First-principles data

Compound	Symmetry	Case	Theory	Remark	Result
WMo<sub>3</sub>C<sub>4</sub>	Pmm2	-	r2SCAN+SOC	-	volume 10 Å³ per atom
CsYTlInI<sub>6</sub>	R3	-	DFT-LDA	doubtful	electron effective mass 2.63 electron masses
CrCuTe<sub>4</sub>	P2/m	in the unit cell of CrAuTe<sub>4</sub>	optPBE-vdW	-	calculated band gap 0.0 eV
Pb<sub>5</sub>C<sub>4</sub>Ge	I-4m2	-	DFT (PBEsol)	without LO-TO splitting	highest zone-center phonon 509 cm⁻¹
ZnZrPbO5	P-1	-	r2SCAN meta-GGA	-	electron effective mass 0.38 electron masses
Pd<sub>3</sub>Zn	Pm-3m	-0.75% biaxial strain parallel to (001)	WC	-	density of states within about 0.2 eV of the Fermi level 1.016 states/eV per atom; mean Fermi velocity 3.591 10⁵ m/s; energy relative to the unstrained cell 0.468 meV/atom; mean in-plane stress, positive in tension -0.810 GPa
SrZn<sub>2</sub>GaSi	I4mm	+1.6% [100] uniaxial strain	DFT (PBEsol)	-	lowest optical phonon at the zone centre (negative if imaginary) 74.70 cm⁻¹
BaSrHgAs<sub>2</sub>	Cmc2<sub>1</sub>	-	HSE06 hybrid DFT	doubtful: it includes the strain energy of another functional's geometry	formation energy -1.1 eV per atom
LaPtTe	P-6m2	-	DFT (PBEsol)	-	elastic Debye temperature 236.3 K
La<sub>3</sub>AlS	Pm-3m	-	PET-OMat-S (machine-learned potential)	-	shear modulus (Hill average) 25.50 GPa; Young's modulus (Hill average) 65.42 GPa; elastic constant C11 127.1 GPa; elastic constant C12 11.74 GPa; elastic constant C44 13.69 GPa; Poisson's ratio (Hill average) 0.283
PbCdSn<sub>2</sub>Se<sub>4</sub>	P2/m	-	DFT-LDA	-	volume 25 Å³ per atom
YTaN<sub>2</sub>O	Ima2	-	DFT (PBEsol)	-	lowest optical phonon at the zone centre (negative if imaginary) 80.91 cm⁻¹; mean electronic relative permittivity 10.12; long-wavelength refractive index (mean over directions) 3.182
SrAgO<sub>2</sub>	P4/mmm	-	DFT (PBEsol)	-	elastic constant C13 29.97 GPa; elastic constant C33 139.0 GPa; elastic constant C44 28.30 GPa; Poisson's ratio (Hill average) 0.285; longitudinal speed of sound in a polycrystal 5.233 km/s; transverse speed of sound in a polycrystal 2.869 km/s
CdZn4Se2Te3	R3m	-2% uniaxial strain along [1-100]	HISS+SOC	-	volume 27 Å³ per atom
In<sub>4</sub>GaAsSb<sub>4</sub>	R3m	at a pressure of 6 GPa	v2-sregTM	-	density of states within about 0.2 eV of the Fermi level 0.025 states/eV per atom
Th<sub>2</sub>NAsO	P3m1	+1.5% biaxial strain parallel to (0001)	DFT (PBEsol)	-	volume 20 Å³ per atom
MgZnSe<sub>2</sub>	Pmn2<sub>1</sub>	-	SevenNet-0 (machine-learned potential)	-	bulk modulus 45 GPa
VNb<sub>2</sub>	I4/mmm	in the unit cell of VMo<sub>2</sub>	DFT (PBEsol)	-	density of states within about 0.2 eV of the Fermi level 1.332 states/eV per atom; mean Fermi velocity 4.507 10⁵ m/s
W4MoC5	P-6m2	-	r2SCAN meta-GGA	-	formation energy -0.2 eV per atom
TaMnIrAl	F-43m	+1.5% [111] uniaxial strain, lateral dimensions fixed	DFT-LDA	-	calculated band gap 0.0 eV
AlB<sub>2</sub>N<sub>3</sub>	P-4m2	at a pressure of 3 GPa	HSE06 hybrid DFT	-	change in volume -0.916 %
Ba<sub>3</sub>Fe<sub>2</sub>PbO<sub>9</sub>	P-3m1	-	DFT (PBEsol)	not the ground state; without LO-TO splitting	highest zone-center phonon 512 cm⁻¹
MgZn<sub>4</sub>Se<sub>3</sub>Te<sub>2</sub>	Cm	+2% biaxial strain parallel to (001)	DFT (PBEsol)	-	volume 26 Å³ per atom
FrGaTe<sub>2</sub>	P6<sub>3</sub>/mmc	-	HSE06 hybrid DFT	-	formation energy -0.5 eV per atom
CsRb<sub>2</sub>MgCl<sub>5</sub>	Immm	in the unit cell of CsRb<sub>2</sub>MgBr<sub>5</sub>	PBE0	-	calculated smallest direct gap 6.180 eV
MoW<sub>3</sub>S<sub>12</sub>	P4	-	DD-r2SCANH+SOC	-	calculated band gap 1.6 eV
Al3PAsSb	C2221	-	HSE06 hybrid DFT	-	calculated band gap 1.8 eV
SrLaAu<sub>2</sub>Sb<sub>2</sub>	P-3m1	-	r2SCAN meta-GGA	-	volume 28 Å³ per atom
CdScInO<sub>4</sub>	Imma	-	CAM-B3LYP	-	calculated band gap 6.5 eV
InGa<sub>2</sub>AlSb<sub>4</sub>	I-4	-	DFT (PBEsol)	-	elastic constant C33 74.57 GPa; elastic constant C44 35.12 GPa; Poisson's ratio (Hill average) 0.267; Vickers hardness (empirical estimate) 4.156 GPa; longitudinal speed of sound in a polycrystal 4.046 km/s; transverse speed of sound in a polycrystal 2.281 km/s
Cd<sub>6</sub>S<sub>5</sub>Se	Pmm2	-	Stillinger-Weber (force field)	without LO-TO splitting	highest zone-center phonon 378 cm⁻¹
ZrIrCoAl	F-43m	biaxially strained by +2.4% in the (001) plane, cell otherwise fixed	vdW-DF-cx	-	magnetic moment 0.3 μB per atom